First-principles data

* tetragonal NaMn<sub>4</sub>AsS<sub>3</sub> (#99): DFT-r2SCAN atomic volume 21.6 Å3/atom